| Formula | Space group | Functional | Result |
|---|---|---|---|
| Ba$_{2}$CaSe$_{3}$ | P$\bar{3}$m1 | r2SCAN+rVV10 shifted to the HSE06 gap | refractive index at 589 nm (across c) 2.34; refractive index at 589 nm (along c) 2.36 |
| KNaNdNbO5 | P4/nmm | r2SCAN shifted to the HSE06 gap | refractive index at 589 nm (across c) 1.91; refractive index at 589 nm (along c) 1.89 |
| Br$_{4}$CuI$_{2}$ | P1 | r2SCAN+rVV10 shifted to the HSE06 gap | refractive index at 589 nm (at 33° from c) 0.99; refractive index at 589 nm (at 54° from a) 1.83; refractive index at 589 nm (at 36° from b) 5.97 |
| CaMn$_{2}$O$_{6}$Zr | R3 | r2SCAN+U shifted to the HSE06 gap | refractive index at 589 nm (across c) 2.69; refractive index at 589 nm (along c) 3.63 |
| Bi$_{2}$S$_{8}$Sn$_{3}$ | C2/m | r2SCAN+rVV10 shifted to the HSE06 gap | refractive index at 589 nm (nearly perpendicular to the ab plane) 3.27; refractive index at 589 nm (along b) 3.47; refractive index at 589 nm (at 5° from a) 3.78 |
| AgMnS$_{4}$Sn | Imma | r2SCAN shifted to the HSE06 gap | refractive index at 589 nm (along a) 2.91; refractive index at 589 nm (along b) 3.02; refractive index at 589 nm (along c) 2.41 |
| RaRbS$_{4}$V | P2$_{1}$/m | r2SCAN+rVV10 shifted to the HSE06 gap | refractive index at 589 nm (at 32° from c) 2.37; refractive index at 589 nm (at 13° from a) 2.52; refractive index at 589 nm (along b) 2.54 |
| Ba$_{3}$NiO$_{9}$Os$_{2}$ | P$\bar{3}$m1 | r2SCAN+U shifted to the HSE06 gap | refractive index at 589 nm (across c) 2.84; refractive index at 589 nm (along c) 2.80 |
| Tl3La2PuTe6 | C2/m | r2SCAN+rVV10 shifted to the HSE06 gap | refractive index at 589 nm (nearly perpendicular to the ab plane) 3.08; refractive index at 589 nm (at 8° from a) 3.21; refractive index at 589 nm (along b) 3.22 |
| C$_{4}$H$_{16}$B$_{5}$NO$_{11}$ | P1 | r2SCAN+rVV10 shifted to the HSE06 gap | refractive index at 589 nm (at 36° from a) 1.48; refractive index at 589 nm (at 19° from c) 1.49; refractive index at 589 nm (at 52° from b) 1.53 |
| CsGePuTe$_{3}$ | P2$_{1}$/m | r2SCAN+rVV10 shifted to the HSE06 gap | refractive index at 589 nm (at 12° from c) 2.75; refractive index at 589 nm (along b) 3.16; refractive index at 589 nm (at 35° from a) 3.10 |
| As$_{2}$Co$_{8}$O$_{16}$Te | P2$_{1}$/c | r2SCAN+U shifted to the HSE06 gap | refractive index at 589 nm (along b) 2.01; refractive index at 589 nm (at 41° from c) 2.04; refractive index at 589 nm (at 27° from a) 2.05 |
| Fe$_{4}$O$_{11}$Sr$_{4}$ | Cmmm | r2SCAN+U shifted to the HSE06 gap | refractive index at 589 nm (along a) 2.55; refractive index at 589 nm (along b) 4.44; refractive index at 589 nm (along c) 4.19 |
| ScSbO3 | R3m | r2SCAN shifted to the HSE06 gap | refractive index at 589 nm (across c) 2.16; refractive index at 589 nm (along c) 2.06 |
| C$_{28}$H$_{28}$P$_{6}$ | P$\bar{1}$ | r2SCAN+rVV10 shifted to the HSE06 gap | refractive index at 589 nm (at 24° from b) 1.87; refractive index at 589 nm (at 30° from c) 1.99; refractive index at 589 nm (nearly perpendicular to the bc plane) 2.10 |
| GaGd$_{3}$S$_{6}$ | Cmc2$_{1}$ | r2SCAN shifted to the HSE06 gap | refractive index at 589 nm (along a) 2.59; refractive index at 589 nm (along b) 2.54; refractive index at 589 nm (along c) 2.60 |